Calculated properties

With r2SCAN, we obtain for the (110) surface of Sc<sub>3</sub>Te<sub>2</sub>Se<sub>2</sub> (C2/m) (11.1 Å film) a mean distance to the nearest neighbour of 2.697 Å, a distance between the film's outermost nuclei of 10.22 Å and a shortest distance between two atoms of 2.599 Å.

Calculations on the (101) surface of Hf<sub>4</sub>CuZn (P4/mcc) (3.9 Å film) with r2SCAN yield a mean distance to the nearest neighbour of 2.669 Å, a distance between the film's outermost nuclei of 2.488 Å and a shortest distance between two atoms of 2.512 Å.

With HSE06, we obtain for the (10-11) surface of RaCa<sub>2</sub>As<sub>2</sub> (P-3m1) (11.2 Å film) a mean distance to the nearest neighbour of 3.046 Å, a distance between the film's outermost nuclei of 9.444 Å and a shortest distance between two atoms of 2.907 Å.

Calculations on the (100) surface of NpPd<sub>2</sub>Ge<sub>2</sub> (I4/mmm) (4.1 Å film) with PBEsol yield a mean distance to the nearest neighbour of 2.548 Å, a distance between the film's outermost nuclei of 2.639 Å and a shortest distance between two atoms of 2.445 Å.

With PBEsol, we obtain for a (11-20) film of BaTiF6 (about 7 Å thick, with Cl for the outermost F) a mean distance to the nearest neighbour of 2.084 Å, a height between the outermost atoms of 7.516 Å and a distance from a replaced site to the nearest atom of the rest of the film of 2.277 Å.

Calculations on a two-dimensional structure of Pt<sub>2</sub>Se<sub>3</sub>Te (Pm) (3 layers) with r2SCAN+D3(BJ) yield a mean distance to the nearest neighbour of 2.538 Å, a height between the outermost atoms of 13.62 Å and a mean spacing of the layers of 5.350 Å.

Calculations on the (100) surface of WMo<sub>10</sub> (C2/m) (14.3 Å film) with r2SCAN yield a mean distance to the nearest neighbour of 2.670 Å, a distance between the film's outermost nuclei of 13.63 Å and a shortest distance between two atoms of 2.569 Å.

Calculations on the (100) surface of V3Ru5 (Pbam) (13.0 Å film) with r2SCAN yield a mean distance to the nearest neighbour of 2.434 Å, a distance between the film's outermost nuclei of 11.87 Å and a shortest distance between two atoms of 2.279 Å.